Ba2Bi2Si4O13 in C2/c, at 300 K
functional: DFT-r2SCAN
lattice thermal conductivity within one 100 nm grain (a): 1.1 W/(m K)
lattice thermal conductivity within one 100 nm grain (b): 1.4 W/(m K)
lattice thermal conductivity within one 100 nm grain (c): 1.6 W/(m K)

In2 Mg1 O6 Sn1 in R3, #146, at a temperature of 600 K
functional: DFT-r2SCAN
cubic forces at classical thermal displacements percent of harmonic: 22
four phonon percent of heat carrying phonons scattering: 7
tunnelling percent of conductivity: 9

silver bismuth sulphide in R-3m, #166
functional: DFT-r2SCAN
electronic permittivity: 14.6
ionic permittivity: 73.7
refractive index: 3.83
birefringence: 0.474
reflectance below the gap: 0.343
electronic polarisability: 17.4 Å³ per formula unit

Al4 Ga2 O9 in P-3c1, #165
functional: DFT-r2SCAN
highest polar longitudinal frequency: 844 cm-1